Computed values

Q: What does HSE06 give for monoclinic Nb2S8TiV (Cm, monoclinic) (+3% biaxial strain in the (001) plane, other dimensions held)?
A: The total magnetic moment per atom is 0.18 μ_B/atom.